GaAs (gallium(III) arsenide) (F-43m), recoiling As atom, PKA bonded to 4 Ga, 144-atom supercell, T = 0 K, recoil about 3° off [110] and 33° from the direction to a bonded neighbor, impact parameter 0.2 Å with the As atom 4.0 Å ahead
functional: r2SCAN molecular dynamics
remark: not checked against measurements
stored energy of the relaxed damage for a recoil energy of 27.1 eV: 8.78 eV
stored energy of the relaxed damage for a recoil energy of 29.7 eV: 7.79 eV